{"formula": "SrCaBi2O6", "sg": "R3", "xc": "GGA-PBEsol", "transverse speed of sound in a polycrystal [km/s]": 2.671, "elastic Debye temperature [K]": 357.4}
{"formula": "Mn2Rh6B", "sg": "Fm-3m", "case": "neutral boron self-interstitial, 36-atom supercell, referenced to the pure elements", "xc": "SevenNet-l3i5 (machine-learned potential)", "defect formation energy [eV]": -0.26}
{"formula": "NaAuS2O8", "sg": "P21/c", "case": "neutral S interstitial, 48-atom cell, from the pure elements", "xc": "MS1", "remark": "doubtful: it includes the strain energy of another functional's geometry", "defect formation energy [eV]": 1.85}
{"formula": "Ca3SnSe4", "sg": "Pm-3m", "xc": "GGA-PBEsol", "energy of formation [eV per atom]": -1.65}
{"formula": "V2MoCr", "sg": "Fm-3m", "xc": "GGA-PBEsol", "remark": "without LO-TO splitting", "top optical phonon [cm⁻¹]": 309}
{"formula": "K4AuBr2Cl", "sg": "P2/m", "xc": "GGA-PBEsol", "bulk modulus [GPa]": 15}
{"formula": "Ti6CoCu5", "sg": "Cmm2", "case": "(010) surface, 19.4 Å film", "xc": "r2SCAN meta-GGA", "mean distance to the nearest neighbour [Å]": 2.488, "distance between the film's outermost nuclei [Å]": 17.30, "shortest distance between two atoms [Å]": 2.228}
{"formula": "CaAuInGa(010) surface", "sg": "Cmc2_1", "case": "15.8 Å thick film", "xc": "GGA-PBEsol", "work function [eV]": 3.21}
{"formula": "YLu3Cu4C4", "sg": "I-42m", "xc": "GGA-PBEsol", "energy of formation [eV per atom]": -0.19}
{"formula": "HfZrTi2S8", "case": "substitutional tin on the titanium site in a sheet, 1-in-6 replacement", "xc": "HSE06 hybrid DFT", "electron affinity [eV]": 5.57}
{"formula": "LaYCu2Si2", "case": "slab model of the (11-20) surface, ~8 Å thick, indexed on the ordered crystal's axes, outermost Cu replaced by Ag", "xc": "optB88-vdW", "density of states within about 0.2 eV of the Fermi level [states/eV per atom]": 0.402}
{"formula": "SrPd2Bi", "sg": "R-3m", "case": "neutral strontium vacancy, 32-atom supercell, referenced to the pure elements", "xc": "MACE-MPA-0 (machine-learned potential)", "defect formation energy [eV]": 2.96}